First-principles data

Task: estimate the hybrid DFT (HSE06) result for TlNd(SeO4)2 in C2/m (remark: 4f levels left out).
Answer: calculated minimum direct energy gap 5.64 eV, calculated electronic band gap E_g with SOC included 5.36 eV and calculated minimum vertical band gap in the presence of SOC 5.60 eV

Task: estimate the hybrid DFT (HSE06) result for C15H18N4 in #2.
Answer: calculated minimum direct energy gap 2.34 eV and calculated electronic band gap E_g with SOC included 2.31 eV

Q: What does hybrid DFT (HSE06) give for FrTlTe2 in #140?
A: The calculated minimum direct energy gap is 1.57 eV, the calculated electronic band gap E_g with SOC included is 0.59 eV and the calculated minimum vertical band gap in the presence of SOC is 1.42 eV.

Q: What does hybrid DFT (HSE06) give for FrRh(SO4)2 in #2?
A: The calculated minimum direct energy gap is 3.80 eV, the calculated electronic band gap E_g with SOC included is 3.61 eV and the calculated minimum vertical band gap in the presence of SOC is 3.80 eV.